Simulation summary

formula, system, method, remark, result
aqueous oxidation of the Si-H bond of Si-H on the dimer of a nine-atom cage cut from Si(100) and capped with H (a cluster model of silicon) by H2O2 with NH3, "nonconcerted oxidation, 3 additional explicit H₂O, 1 M preformed etchant complex", LC-ωPBE-D3(BJ)/SMD//B3LYP-D4, this method missed its lab check, "ΔG of the reactant complex vs. separated reactants (25 °C) 26.6 kJ mol⁻¹; activation free energy from the separated reactants to the first transition state (Si–O bond formation) at 25 °C 71.2 kJ mol⁻¹; ΔGIM relative to the sum of the isolated reactants (adduct intermediate, T = 25 °C) 63.4 kJ mol⁻¹; free energy of the second transition state (formation of the H-O bond with cleavage of the Si-H and O-O bonds) with respect to the isolated reactants at 25 °C 141.2 kJ mol⁻¹; relative free energy of the product complex (PC) at 25 °C, with the sum of the isolated reactants set to zero -380.4 kJ mol⁻¹"
Al-N bond breaking by HCl(aq) in AlN modeled as an Al(OH)2(H2O)-NHAl(OH)2(H2O) cluster, "direct mechanism with no adduct intermediate, 3 additional explicit waters, preformed etchant complex at 1 mol/L", PBE0-D3(BJ)/SMD//B3LYP-D4, "this method missed its lab check; includes the metal's uptake of water; the metal may hold too few waters; forms with a further bridge, which can be much lower, were left out", "ΔG of the reactant complex vs. separated reactants (25 °C) -36.1 kJ mol⁻¹; G(TS) − G(separated reactants) at 25 °C for forming Al-Cl and breaking Al-N 22.5 kJ mol⁻¹; relative free energy of the product complex (PC) at 25 °C, with the sum of the isolated reactants set to zero -73.4 kJ mol⁻¹"
HF2⁻-mediated In–N bond scission in the InN model cluster In(NH2)2(NH3)-NHIn(NH2)2(NH3) in water, "1 M etchant, 3 more waters treated explicitly, bond from the metal to the incoming group forms first", ωB97M-V/SMD//B3LYP-D4, "this method missed its lab check; includes the metal's uptake of water; the metal may hold too few waters; forms with a further bridge, which can be much lower, were left out", "ΔG of the reactant complex vs. separated reactants (25 °C) -183.2 kJ mol⁻¹; activation free energy from the separated reactants to the first transition state (In–F bond formation) at 25 °C -169.1 kJ mol⁻¹; Gibbs free energy of the intermediate (bond intact, new non-water ligand on the metal) relative to the separated reactants at 25 °C -191.1 kJ mol⁻¹; relative free energy of TS2 at 25 °C (In-N cleavage, separated reactants taken as zero) -138.8 kJ mol⁻¹; relative free energy of the product complex (PC) at 25 °C, with the sum of the isolated reactants set to zero -171.6 kJ mol⁻¹"
aqueous cleavage of the Si-N bond of Si(OPO(OH)2)(OH)2-NHSiH3 (a cluster model of nitride in phosphoric acid) by HF with H3PO4, "3 extra explicit H2O, [preassociated etchant] = 1 M, associative mechanism", ωB97M-V/C-PCM//B3LYP-D4, this method missed its lab check, "ΔG of the reactant complex vs. separated reactants (25 °C) 10.0 kJ mol⁻¹; activation free energy from the separated reactants to the first transition state (Si–O bond formation) at 25 °C 21.9 kJ mol⁻¹; Gibbs free energy at 25 °C of adduct intermediate Int1 referenced to the infinitely separated reactants -7.0 kJ mol⁻¹; ΔG(TS2, Si–F formation + H transfer) vs. separated reactants at 25 °C 21.0 kJ mol⁻¹; Gibbs free energy of the second intermediate (adduct) relative to the separated reactants at 25 °C -45.6 kJ mol⁻¹; relative Gibbs energy of TS3 (Si-O scission, 25 °C, separated reactants = 0) 15.8 kJ mol⁻¹"
Ge-Ge bond-breaking attack of OH⁻(aq) on the GeH2(GeH3)-GeH3 cluster model of germanium, "6 additional explicit water molecules, 1 M etchant, direct pathway without adduct formation", LC-ωPBE-D3(BJ)/SMD//B3LYP-D4, this method missed its lab check, "ΔG of the reactant complex vs. separated reactants (25 °C) 22.7 kJ mol⁻¹; relative Gibbs energy ΔG of the intermediate (bond cleaved, incoming group bound to the central atom, 25 °C, separated reactants as zero) 96.8 kJ mol⁻¹; Gibbs free energy of the second transition state (H transfer) relative to the separated reactants at 25 °C 117.0 kJ mol⁻¹; relative free energy of the product complex (PC) at 25 °C, with the sum of the isolated reactants set to zero 36.4 kJ mol⁻¹"
the aqueous cleavage of the Si-C bond of Si(OH)2F-CH3 (a cluster model of a low-k organosilicate) by water (helped by NH3), "3 further explicit waters, etchant at 1 mol/L, associative path", DLPNO-CCSD(T)/CBS//B3LYP-D4 plus ωB97M-V/SMD solvation, this method missed its lab check, "ΔG of the reactant complex vs. separated reactants (25 °C) 20.1 kJ mol⁻¹; ΔG_TS1 referenced to the separate reactants (Si–O bond making and H transfer, T = 25 °C) 55.6 kJ mol⁻¹; ΔGIM relative to the sum of the isolated reactants (adduct intermediate, T = 25 °C) 42.2 kJ mol⁻¹; Gibbs energy of the Si–C cleavage/H-transfer transition state (TS2) at 25 °C measured from the reactants at infinite separation 161.1 kJ mol⁻¹; relative free energy of the product complex (PC) at 25 °C, with the sum of the isolated reactants set to zero -74.6 kJ mol⁻¹"
Hf–N bond scission by HCl(aq) in the HfF3-NH2 cluster model of an oxidized Hf nitride surface, "explicit solvation by 3 extra waters, 1 molar etchant in preassociated form, bond from metal to entering group formed first", r²SCAN-D4/SMD//B3LYP-D4, this method missed its lab check; includes the metal's uptake of water; the metal may hold too few waters, "ΔG of the reactant complex vs. separated reactants (25 °C) -171.6 kJ mol⁻¹; activation free energy from the separated reactants to the first transition state (Hf–Cl bond formation) at 25 °C -139.3 kJ mol⁻¹; Gibbs free energy of the intermediate (bond intact, new non-water ligand on the metal) relative to the separated reactants at 25 °C -172.0 kJ mol⁻¹; G(TS2) − G(separated reactants) for Hf–N bond breaking with H transfer at 25 °C -127.1 kJ mol⁻¹; relative free energy of the product complex (PC) at 25 °C, with the sum of the isolated reactants set to zero -184.9 kJ mol⁻¹"
wet-chemical scission of the organosilicate low-k model compound Si(OSiH3)(CH3)2–OSiH3 at its Si–O bond by HF combined with HCl in aqueous medium, "3 extra explicit H2O, [preassociated etchant] = 1 M, associative mechanism", LC-ωPBE-D3(BJ)/SMD//B3LYP-D4, this method missed its lab check, "ΔG of the reactant complex vs. separated reactants (25 °C) 29.3 kJ mol⁻¹; free energy of TS1 with respect to the isolated reactants at 25 °C (Si–F formation with 3 H transfers) 80.9 kJ mol⁻¹; ΔGIM relative to the sum of the isolated reactants (adduct intermediate, T = 25 °C) 73.7 kJ mol⁻¹; relative free energy of the product complex (PC) at 25 °C, with the sum of the isolated reactants set to zero 23.8 kJ mol⁻¹"
Si-O hydrolysis step in acidic wet etching of low-k OSG (modeled by the Si(CH3)3-OH cluster) with aqueous H3O⁺, "3 additional explicit water molecules, 1 M etchant, direct pathway without adduct formation", ωB97M-V/SMD//B3LYP-D4, "this method missed its lab check; probably too high, as the hydronium must stay beside the bond", "ΔG of the reactant complex vs. separated reactants (25 °C) 31.0 kJ mol⁻¹; Gibbs energy of the transition state relative to the separated reactants (Si-O forms and Si-O breaks, 25 °C) 66.8 kJ/mol"
In-N bond breaking by HF(aq) in InN modeled as an InCl2(H2O)-NHIn(OH)2(H2O) cluster, "1 M etchant, 3 more waters treated explicitly, bond from the metal to the incoming group forms first", LC-ωPBE-D3(BJ)/SMD//B3LYP-D4, "this method missed its lab check; includes the metal's uptake of water; the metal may hold too few waters; forms with a further bridge, which can be much lower, were left out", "ΔG of the reactant complex vs. separated reactants (25 °C) -41.2 kJ mol⁻¹; activation free energy from the separated reactants to the first transition state (In–F bond formation) at 25 °C -7.5 kJ mol⁻¹; Gibbs free energy of the intermediate (bond intact, new non-water ligand on the metal) relative to the separated reactants at 25 °C -41.8 kJ mol⁻¹; G(TS2) − G(separated reactants) for In–N bond breaking with H transfer at 25 °C 18.4 kJ mol⁻¹; relative free energy of the product complex (PC) at 25 °C, with the sum of the isolated reactants set to zero -61.8 kJ mol⁻¹"
the aqueous cleavage of the Ge-Ge bond of Ge(OGeH3)(GeH3)2-GeH3 (a cluster model of germanium under its native oxide) by HF2⁻, "3 further explicit waters, etchant at 1 mol/L, direct path with no adduct", r²SCAN-D4/SMD//B3LYP-D4, this method missed its lab check, "ΔG of the reactant complex vs. separated reactants (25 °C) 20.4 kJ mol⁻¹; free energy of TS1 (forming Ge-F, breaking Ge-Ge) relative to isolated reactants at 25 °C 119.2 kJ mol⁻¹; relative Gibbs energy ΔG of the intermediate (bond cleaved, incoming group bound to the central atom, 25 °C, separated reactants as zero) 107.9 kJ mol⁻¹; Gibbs free energy of the second transition state (H transfer) relative to the separated reactants at 25 °C 113.7 kJ mol⁻¹; relative free energy of the product complex (PC) at 25 °C, with the sum of the isolated reactants set to zero 17.7 kJ mol⁻¹"
Mo–N bond scission by HF(aq) in the MoO2(OH)-NHMoO2OH cluster model of an oxidized Mo nitride surface, "1 M etchant, 3 more waters treated explicitly, bond from the metal to the incoming group forms first", r²SCAN-D4/SMD//B3LYP-D4, "this method missed its lab check; includes the metal's uptake of water; the metal may hold too few waters; forms with a further bridge, which can be much lower, were left out", "ΔG of the reactant complex vs. separated reactants (25 °C) -9.8 kJ mol⁻¹; ΔG_TS1 referenced to the separate reactants (Mo–F bond making and H transfer, T = 25 °C) 1.0 kJ mol⁻¹; Gibbs free energy of the intermediate (bond intact, new non-water ligand on the metal) relative to the separated reactants at 25 °C -37.2 kJ mol⁻¹; relative free energy of TS2 at 25 °C (Mo-N cleavage, separated reactants taken as zero) -26.5 kJ mol⁻¹; relative free energy of the product complex (PC) at 25 °C, with the sum of the isolated reactants set to zero -99.6 kJ mol⁻¹"
Al-N bond breaking by H3PO4(aq) in AlN modeled as an Al(OH)2(H2O)-NHAl(OH)2(H2O) cluster, "1 M etchant, 3 more waters treated explicitly, bond from the metal to the incoming group forms first", r²SCAN-D4/SMD//B3LYP-D4, "this method missed its lab check; includes the metal's uptake of water; the metal may hold too few waters; forms with a further bridge, which can be much lower, were left out", "ΔG of the reactant complex vs. separated reactants (25 °C) -38.6 kJ mol⁻¹; activation free energy from the separated reactants to the first transition state (Al–O bond formation) at 25 °C -19.3 kJ mol⁻¹; relative free energy of the product complex (PC) at 25 °C, with the sum of the isolated reactants set to zero -121.3 kJ mol⁻¹"
aqueous cleavage of the Si-H bond of Si(OSiH3)(SiH3)2-H (a cluster model of silicon's native oxide) by acid hydrolysis with H3O⁺, "3 additional explicit water molecules, 1 M etchant, direct pathway without adduct formation", r²SCAN-D4/SMD//B3LYP-D4, "this method missed its lab check; probably too high, as the hydronium must stay beside the bond", "ΔG of the reactant complex vs. separated reactants (25 °C) 40.1 kJ mol⁻¹; relative free energy of the product complex (PC) at 25 °C, with the sum of the isolated reactants set to zero -27.9 kJ mol⁻¹"
wet-etch step cleaving the Ge-H bond of Ge(SiH3)3-H (SiGe cluster model) with F⁻ and NH4⁺ in water, "direct mechanism with no adduct intermediate, 3 additional explicit waters, preformed etchant complex at 1 mol/L", ωB97M-V/SMD//B3LYP-D4, this method missed its lab check, "ΔG of the reactant complex vs. separated reactants (25 °C) 27.8 kJ mol⁻¹; Gibbs energy of the activated complex minus that of the isolated reactants at 25 °C (Ge–F formation and Ge–H rupture with transfer of hydrogen) 152.4 kJ mol⁻¹; relative free energy of the product complex (PC) at 25 °C, with the sum of the isolated reactants set to zero 61.5 kJ mol⁻¹"
H3O⁺-mediated Al–P bond hydrolysis in AlCl2(H2O)–PH2 (AlP cluster model) in aqueous solution, "with 3 extra water molecules treated explicitly, 1 mol L⁻¹ etchant, via hydrolysis", r²SCAN-D4/SMD//B3LYP-D4, this method missed its lab check; includes the metal's uptake of water; the metal may hold too few waters, "ΔG of the reactant complex vs. separated reactants (25 °C) 13.2 kJ mol⁻¹; free energy of activation for step 1 (hydrogen transfer) relative to the separate reactants at 25 °C 24.5 kJ mol⁻¹; Gibbs free energy of the intermediate (bond intact, no new ligand other than water on the metal) relative to the separated reactants at 25 °C -69.6 kJ mol⁻¹; relative free energy of the product complex (PC) at 25 °C, with the sum of the isolated reactants set to zero -92.0 kJ mol⁻¹"